Computed values

r2SCAN+rVV10 run on Bi2Br9Cs2K (space group #164) finished: mean Bader basin volume (Cs) = 40.4 Å³, mean Bader basin volume (K) = 27.6 Å³, mean Bader basin volume (Bi) = 21.4 Å³, mean Bader basin volume (Br) = 41.1 Å³
r²SCAN run on TaZn2 (space group #227) finished: mean Bader basin volume (Ta) = 17.1 Å³, mean Bader basin volume (Zn) = 13.2 Å³
r²SCAN run on As4Ni4TiZr2 (space group #6) finished: mean Bader basin volume (Zr) = 13.6 Å³, mean Bader basin volume (Ti) = 10.6 Å³, mean Bader basin volume (Ni) = 13.0 Å³, mean Bader basin volume (As) = 20.6 Å³
r2SCAN+rVV10 run on Na2PmYTe4 (space group P2/m) finished: mean Bader basin volume (Na) = 10.1 Å³, mean Bader basin volume (Pm) = 20.4 Å³, mean Bader basin volume (Y) = 16.5 Å³, mean Bader basin volume (Te) = 49.2 Å³
r²SCAN run on La5N6Y (space group #12) finished: mean Bader basin volume (La) = 19.7 Å³, mean Bader basin volume (Y) = 14.2 Å³, mean Bader basin volume (N) = 17.2 Å³
r²SCAN run on CoHfZn3 (space group #11) finished: mean Bader basin volume (Hf) = 14.5 Å³, mean Bader basin volume (Co) = 14.8 Å³, mean Bader basin volume (Zn) = 14.8 Å³
r²SCAN run on Ag3S8TiY3 (space group #166) finished: mean Bader basin volume (Ag) = 19.0 Å³, mean Bader basin volume (Y) = 14.4 Å³, mean Bader basin volume (Ti) = 9.2 Å³, mean Bader basin volume (S) = 27.6 Å³
r2SCAN+rVV10 run on Y2Ag2TeSe3 (space group Cm) finished: mean Bader basin volume (Ag) = 21.7 Å³, mean Bader basin volume (Y) = 15.3 Å³, mean Bader basin volume (Te) = 36.2 Å³, mean Bader basin volume (Se) = 31.0 Å³
r²SCAN run on Bi2CuTi8 (space group #12) finished: mean Bader basin volume (Ti) = 14.9 Å³, mean Bader basin volume (Cu) = 19.9 Å³, mean Bader basin volume (Bi) = 29.4 Å³
r²SCAN run on BeCaN4Pu2 (space group #63) finished: mean Bader basin volume (Ca) = 13.2 Å³, mean Bader basin volume (Be) = 1.8 Å³, mean Bader basin volume (Pu) = 16.3 Å³, mean Bader basin volume (N) = 15.3 Å³
r²SCAN run on As4CrLa2Pt3 (space group #115) finished: mean Bader basin volume (La) = 21.6 Å³, mean Bader basin volume (Cr) = 13.8 Å³, mean Bader basin volume (Pt) = 22.0 Å³, mean Bader basin volume (As) = 19.0 Å³
r²SCAN run on MnNi4Y (space group #65) finished: mean Bader basin volume (Y) = 14.4 Å³, mean Bader basin volume (Mn) = 13.1 Å³, mean Bader basin volume (Ni) = 14.0 Å³
r²SCAN run on AlRh3Ti2 (space group #164) finished: mean Bader basin volume (Ti) = 9.3 Å³, mean Bader basin volume (Rh) = 20.3 Å³, mean Bader basin volume (Al) = 6.0 Å³
r²SCAN run on AuIn6La (space group #123) finished: mean Bader basin volume (La) = 27.9 Å³, mean Bader basin volume (Au) = 26.1 Å³, mean Bader basin volume (In) = 25.9 Å³
r²SCAN run on Al3Hf2Si2 (space group #12) finished: mean Bader basin volume (Hf) = 15.1 Å³, mean Bader basin volume (Al) = 12.8 Å³, mean Bader basin volume (Si) = 22.8 Å³
r2SCAN+rVV10 run on C8H16CuF6N4O4 (space group C2/c) finished: mean Bader basin volume (N) = 11.8 Å³, mean Bader basin volume (H) = 4.6 Å³, mean Bader basin volume (Cu) = 10.1 Å³, mean Bader basin volume (C) = 5.7 Å³, mean Bader basin volume (O) = 16.5 Å³, mean Bader basin volume (F) = 14.5 Å³